First-principles data

At the r2SCAN+rVV10 level, tetragonal WSi2 (001) on top of tetragonal YSi2 (001) shows a work of separation (WoS) of 2.58 J m-2, a shortest interfacial contact distance of 2.28 angstrom and a junction contact potential of 0.118 eV.
According to r2SCAN+rVV10, α2-Ti3Al (0001) on top of α-W (110) has a work of separation (WoS) of 5.68 J m-2, a shortest interfacial contact distance of 2.62 angstrom and a junction contact potential of -0.596 eV.